First-principles data

1. Ru substituting for Co at the Σ3 (112)[1-10] symmetric tilt grain boundary in fluorite CoSi2, one solute atom per 1.04 nm²: RPBE (remark: not checked against measurements; the fracture surfaces are metastable) Δ(2γ_int) per solute atom in the Rice-Wang model, solute at its most stable site on either fracture surface (negative = embrittling) 0.01 eV
2. cobalt segregated at the Mo(110)∥Si-terminated 3C-SiC(111) coincidence interface, Γ = 1/0.84 atoms/nm², 6:5 interface supercell, twisted by 19.5°, SiC lattice strained 2.3% and 0.2%: PBEsol (remark: the same calculation in r2SCAN missed its lab check; an idealized interface, with no sites tried inside the SiC) Rice-Wang strengthening energy per solute atom (positive = strengthening, negative = embrittling), solute remaining on the Mo surface -0.19 eV
3. tantalum substituted for copper at the (112)[1-10] symmetrical tilt grain boundary in theta-CuAl2, A = 0.83 nm² per solute: RPBE (remark: not checked against measurements; may depend strongly on the coverage; the fracture surfaces are metastable) ΔW_sep per solute atom (Rice-Wang), as-cleaved solute site, negative for embrittlement 0.97 eV
4. Sb substituting for Si at the coincidence interface of C54 TiSi2(001) with Ti-terminated TiN(111), one solute atom per 1.38 nm², matched at 7:19 surface cells, rotated by 4.2°, TiN strained by -3.1% and -3.6%, with a the shortest axis and c the longest: PBEsol (remark: the same calculation in r2SCAN missed its lab check; an idealized interface, with no sites tried inside the TiN; the host has moments that may be an artifact; the interface was relaxed in a higher electronic state; the conductor would break within itself first) Rice-Wang change in work of separation per solute atom, solute on the TiN fracture surface (negative if embrittling) -1.56 eV
5. Mg segregated at the Σ7 (321)[-111] symmetric tilt grain boundary in fcc Ir, A = 0.83 nm² per solute: r²SCAN (remark: only its sign was checked against measurements) Δ(2γ_int) per solute atom in the Rice-Wang model, solute at its most stable site on either fracture surface (negative = embrittling) -1.45 eV, work of separation with solute minus that without, per area (solute at the most stable site of either fracture surface) -0.28 J/m2
6. interstitial carbon at the coincidence interface joining the (110) face of tetragonal MoSi2 to the nitrogen-terminated (0001) face of TaN in the WC structure, Γ = 1/0.71 atoms/nm², 4:9 interface supercell, twisted by 0.1°, TaN lattice strained 2.8% and 2.5%: r²SCAN (remark: this method missed its lab check; an idealized interface, with no sites tried inside the TaN; the fracture surfaces are metastable; the host has moments that may be an artifact) Rice-Wang change in work of separation per solute atom, solute on the MoSi2 fracture surface (negative if embrittling) -1.15 eV, ΔW_sep/A, solute on the MoSi2 fracture surface -0.26 J/m2
7. Cu substituting for Si at the coincidence interface of tetragonal WSi2(110) with Si-terminated 3C-SiC(111), one solute atom per 0.71 nm², matched at 4:9 surface cells, rotated by 0.2°, SiC strained by -1.7% and -2.5%: RPBE (remark: the same calculation in r2SCAN missed its lab check; an idealized interface, with no sites tried inside the SiC; includes a transfer of charge that parted faces wouldn't have) Rice-Wang change in work of separation per solute atom, solute on the SiC fracture surface (negative if embrittling) -0.01 eV
8. carbon impurity at the CSL Σ5 (210)[001] symmetric tilt boundary in fcc gold, A = 0.76 nm² per solute: RPBE (remark: only its sign in r2SCAN was checked against measurements) Δ(2γ_int) per solute atom in the Rice-Wang model, solute at its most stable site on either fracture surface (negative = embrittling) -0.37 eV
9. Ru substituting for Si at the coincidence interface of C54 TiSi2(001) with Si-terminated 3C-SiC(111), one solute atom per 0.59 nm², matched at 3:7 surface cells, rotated by 10.7°, SiC strained by 1.6% and 1%, with a the shortest axis and c the longest: RPBE (remark: the same calculation in r2SCAN missed its lab check; an idealized interface, with no sites tried inside the SiC; may depend strongly on the coverage; includes a transfer of charge that parted faces wouldn't have) Rice-Wang change in work of separation per solute atom, solute on the SiC fracture surface (negative if embrittling) 2.42 eV
10. copper at the coincidence-lattice interface of iridium (111) with the nitrogen-terminated (0001) face of WC-type TaN, Γ = 1/1.02 atoms/nm², 16:13 interface supercell, twisted by 13.9°, TaN lattice strained 2.7% and 2.7%: PBEsol (remark: the same calculation in r2SCAN missed its lab check; an idealized interface, with no sites tried inside the TaN; the fracture surfaces are metastable) Rice-Wang strengthening energy per solute atom (positive = strengthening, negative = embrittling), solute remaining on the Ir surface -1.11 eV
11. Mn at the coincidence interface of Mo(110) with N-terminated TiN(111), one solute atom per 0.98 nm², matched at 14:13 surface cells, rotated by 0.8°, TiN strained by 0.2% and -2.7%: RPBE (remark: the same calculation in r2SCAN missed its lab check; an idealized interface, with no sites tried inside the TiN; the fracture surfaces are metastable) Rice-Wang strengthening energy per solute atom (positive = strengthening, negative = embrittling), solute remaining on the Mo surface -0.53 eV
12. Ni at the coincidence interface of Ru(0001) with Si-terminated 3C-SiC(111), one solute atom per 0.76 nm², matched at 4:3 surface cells, rotated by 30°, SiC strained by 1.4% and 1.4%: r²SCAN (remark: this method missed its lab check; an idealized interface, with no sites tried inside the SiC) Rice-Wang strengthening energy per solute atom (positive = strengthening, negative = embrittling), solute remaining on the Ru surface 0.12 eV, ΔW_sep (solute on the Ru fracture surface) 0.03 J/m2
13. Co at the coincidence boundary between Rh (111) and TiN (001), Γ = 1/1.00 atoms/nm², 16:11 interface supercell, twisted by 4.3°, TiN lattice strained 2.4% and -0.8%: PBEsol (remark: the same calculation in r2SCAN missed its lab check; an idealized interface, with no sites tried inside the TiN) Rice-Wang change in work of separation per solute atom, solute on the TiN fracture surface (negative if embrittling) 2.91 eV
14. Pd at the coincidence interface of Cu(111) with Ta-terminated rock-salt TaN(111), one solute atom per 0.72 nm², matched at 13:9 surface cells, rotated by 13.9°, TaN strained by -2.3% and -2.3%: PBEsol (remark: the same calculation in r2SCAN missed its lab check; an idealized interface, with no sites tried inside the TaN; the partner has distorted; the conductor would break within itself first) Rice-Wang strengthening energy per solute atom (positive = strengthening, negative = embrittling), solute remaining on the Cu surface -0.02 eV
15. Sb atom replacing Si at the coincident-lattice interface between tetragonal MoSi2(110) and the (0001) face of Ru, solute coverage 1 atom per 1.24 nm², 7:19 coincidence cell, 4.2° rotation, Ru strained 1.6% and 1.3%: PBEsol (remark: the same calculation in r2SCAN missed its lab check; an idealized interface, with no sites tried inside the Ru; the conductor would break within itself first) Rice-Wang strengthening energy per solute atom (positive = strengthening, negative = embrittling), solute remaining on the Ru surface -2.09 eV
16. Ti segregated at the Σ5 (310)[001] symmetric tilt grain boundary in bcc W, A = 0.79 nm² per solute: PBEsol (remark: only its sign in r2SCAN was checked against measurements) Δ(2γ_int) per solute atom in the Rice-Wang model, solute at its most stable site on either fracture surface (negative = embrittling) -0.92 eV